Computed values

At the HSE06 on r2SCAN geometries level, an O atom (bonded to 4 In; 3.25 Å from the defect) at an O vacancy (charge 0; the missing O was bonded to 2 In and 1 Zn; nearest metals In at 1.5 Å, In at 1.9 Å, Zn at 2.1 Å, Zn at 3.6 Å and In at 3.6 Å) in indium zinc oxide (amorphous, 2 In per 1 Zn) (remark: such values missed their lab check; a learned potential made the glass; includes a lasting rearrangement of the glass) shows a NQCC C_Q for ¹⁷O of 2.36 MHz.
According to LAK on r2SCAN geometries, an O atom (bonded to 3 In; 2.67 Å from the defect) at interstitial H (charge -1; as H on metal; nearest metals In at 1.9 Å, In at 2.0 Å, In at 3.0 Å, Zn at 3.5 Å and Zn at 3.6 Å) in amorphous 2:1:3 indium-gallium-zinc oxide (remark: such values missed their lab check; a learned potential made the glass; usually not the lowest form at this charge; includes a lasting rearrangement of the glass) has a NQCC C_Q for ¹⁷O of 4.83 MHz.
According to HSE06 on r2SCAN geometries, an O atom (bonded to 1 In and 3 Zn; 3.05 Å from the defect) at interstitial H (charge -1; as H on metal; nearest metals Zn at 1.6 Å, In at 1.9 Å, Zn at 2.2 Å, In at 3.2 Å and In at 3.2 Å) in indium zinc oxide (amorphous, 1 In per 1 Zn) (remark: such values missed their lab check; a learned potential made the glass; usually not the lowest form at this charge; the sign means little, as η is near 1) has a NQCC C_Q for ¹⁷O of -0.95 MHz.
According to LAK on r2SCAN geometries, an O atom (bonded to 1 In, 1 Ga and 1 Zn; 3.05 Å from the defect) at interstitial H (charge -1; as a hydroxyl; nearest metals Ga at 2.6 Å, Ga at 2.6 Å, Ga at 2.8 Å, Ga at 3.4 Å and Zn at 3.4 Å) in amorphous 2:3:1 indium-gallium-zinc oxide (remark: such values missed their lab check; a learned potential made the glass; it may ionize in a larger cell; metals trap two of the electrons, and in HSE06 such forms are almost never as stable as charge +1) has a NQCC C_Q for ¹⁷O of 4.53 MHz.
According to r²SCAN, an O atom (bonded to 2 In, 1 Ga and 1 Zn at 1.91 to 2.29 Å) in amorphous 3:1:1 indium-gallium-zinc oxide (defect-free, quenched sample 7) (remark: such values missed their lab check; a learned potential made the glass) has a NQCC C_Q for ¹⁷O of 3.37 MHz and a η (EFG) of 0.68.
According to r²SCAN, an O atom (bonded to 3 Ga; 3.29 Å from the defect) at an O vacancy (charge +2; the missing O was bonded to 1 In and 2 Ga; nearest metals In at 2.3 Å, Ga at 2.5 Å, Ga at 2.9 Å, Ga at 3.1 Å and Ga at 3.3 Å) in amorphous In-Ga oxide (In:Ga = 1:5) (remark: such values missed their lab check; a learned potential made the glass; includes a lasting rearrangement of the glass) has a NQCC C_Q for ¹⁷O of 5.41 MHz and a η (EFG) of 0.27.
According to LAK on r2SCAN geometries, an O atom (bonded to 2 In and 2 Zn; 3.70 Å from the defect) at interstitial H (charge +1; as a hydroxyl; nearest metals Zn at 2.4 Å, Zn at 2.4 Å, Zn at 2.5 Å, Zn at 2.6 Å and In at 2.8 Å) in indium zinc oxide (amorphous, 1 In per 2 Zn) (remark: such values missed their lab check; a learned potential made the glass) has a NQCC C_Q for ¹⁷O of -3.12 MHz.
At the r²SCAN level, an O atom (bonded to 3 In at 2.05 to 2.15 Å) in amorphous In-Zn oxide (In:Zn = 5:1) (defect-free, quenched sample 6) (remark: such values missed their lab check; a learned potential made the glass) shows a NQCC C_Q for ¹⁷O of 4.27 MHz and a η (EFG) of 0.58.